Simulation summary

Calculations on the tetragonal hafnium(IV) oxide(100) surface (3.6 Å film) with DFT-LDA (remark: doubtful: it includes the strain energy of another functional's geometry) yield a surface energy of 1.25 J/m2.
Calculations on the MoWSi4(100) surface in P4/nmm, No. 129 (6.4 Å film) with PET-MAD-S 1.6 (machine-learned potential) yield a surface energy of 2.86 J/m2.
Calculations on the (0001) surface of hexagonal Gd2O3 in P-3m1 (11.7 Å film) with GGA-PBE (remark: doubtful: it includes the strain energy of another functional's geometry) yield a surface energy of 0.63 J/m2.
With PET-OMAD-S (machine-learned potential), we obtain for the (11-20) surface of GaAlP2 in R3m (5.8 Å film) a surface energy of 0.99 J/m2.
With SevenNet-0 (machine-learned potential), we obtain for the GaAlN2(100) surface in P-4m2, No. 115 (7.9 Å film) a surface energy of 1.92 J/m2.
Calculations on the alpha-ThSi2-type lanthanum disilicide(100) surface in I4_1/amd, No. 141 (10.7 Å film) with PET-OMAD-S (machine-learned potential) yield a surface energy of 0.79 J/m2.
With PET-OMat-S (machine-learned potential), we obtain for the TiMoNH(11-20) surface in R3m, No. 160 (8.9 Å film) a surface energy of 2.15 J/m2.
Calculations on the (100) surface of rutile CrO2 in P42/mnm (4.4 Å film) with GGA-PBEsol yield a surface energy of 1.10 J/m2.
With GGA-PBEsol, we obtain for the (010) surface of HgZn3S4 in Cm (7.7 Å film) a surface energy of 0.36 J/m2.
With DFT-LDA, we obtain for the InGaP2(11-20) surface in R-3m, No. 166 (5.6 Å film) (remark: doubtful: it includes the strain energy of another functional's geometry) a surface energy of 0.95 J/m2.
Calculations on the (001) surface of PdAu2 in I4/mmm (6.0 Å film) with GGA-PBEsol yield a surface energy of 1.28 J/m2.
With GGA-PBE, we obtain for the Pd2PtCo3O6(100) surface in C2/m, No. 12 (9.8 Å film) (remark: doubtful: it includes the strain energy of another functional's geometry) a surface energy of 1.59 J/m2.